compound  symmetry  case  method  remark  result
rock-salt NaF  -  neutral point defect V_Na, simulation box of 32 atoms  GGA-PBEsol  doubtful  total spin moment m_s of the cell 1 Bohr magnetons
TiAuAg2(110) slab  P4/mmm  film thickness 4.8 Å  GGA-PBE  -  work function Φ 4.04 eV
cotunnite-type ZrO2(001) slab  Pnma  film thickness 9.7 Å  GGA-PBEsol  -  valence band maximum below the vacuum level 7.48 eV
WMo  Cmmm  (010) surface, 4.5 Å film  r²SCAN  -  work function Φ 4.57 eV